Computed values

DFT-PBEsol run on Sn4Si4CGe7 (space group Pm, monoclinic), neutral Ge vacancy defect (site 2 of 7), 32 atoms per supercell finished: DOS within ~0.4 eV of EF = 0.258 states/eV per atom
DFT-PBEsol run on TaVPt6 (space group P4/mmm, tetragonal), substitutional Hf on the vanadium site, substitution level 1/4 finished: DOS within ~0.4 eV of EF = 0.703 states/eV per atom, spin polarization around the Fermi energy = 63.91 %, net spin magnetic moment per cell = 7.257 Bohr magnetons, highest spin moment of any atom = 1.992 Bohr magnetons
DFT-PBEsol run on TiNbW4N6 (space group Pmm2), neutral Ti vacancy, 48-atom cell finished: DOS within ~0.4 eV of EF = 0.364 states/eV per atom
vdW-DF2 run on Mn2Fe2Co (space group I4/mmm, tetragonal), neutral Co on the Fe site, 25 atoms per supercell finished: DOS within ~0.4 eV of EF = 1.352 states/eV per atom, spin polarization around the Fermi energy = 11.13 %, net spin magnetic moment per cell = 43.08 Bohr magnetons, highest spin moment of any atom = 2.438 Bohr magnetons
r2SCAN+rVV10 run on WMoRh2 (space group I4/mmm), neutral Mo-on-W antisite, 32-atom cell finished: DOS within ~0.4 eV of EF = 0.561 states/eV per atom
HSE12s run on A15 V3Pt (space group Pm-3n) finished: DOS within ~0.4 eV of EF = 0.727 states/eV per atom
DFT-r2SCAN run on Mg2Rh5NiB2 (space group P4/mbm, tetragonal) finished: DOS within ~0.4 eV of EF = 0.480 states/eV per atom, spin polarization around the Fermi energy = -22.29 %, highest spin moment of any atom = 0.983 Bohr magnetons
DFT-HSE06 run on SnGe5Si2 (space group P3m1), As substituting for Si (site 3 of 4), 6.25% As finished: DOS within ~0.4 eV of EF = 0.090 states/eV per atom
DFT (LDA) run on CaCu6O8 (space group Fm-3m, cubic) finished: DOS within ~0.4 eV of EF = 0.500 states/eV per atom
DFT-PBEsol run on HfZr2Ti5N8 (space group R3m), C substituting for N (site 3 of 8), 12.5% C finished: DOS within ~0.4 eV of EF = 0.363 states/eV per atom
DFT-HSE06 run on inverse perovskite Sc3InN, substitutional C on the N site, substitution level 1/8 finished: DOS within ~0.4 eV of EF = 0.369 states/eV per atom
MS0 run on SnGe11 (space group Pmm2, orthorhombic) finished: DOS within ~0.4 eV of EF = 0.029 states/eV per atom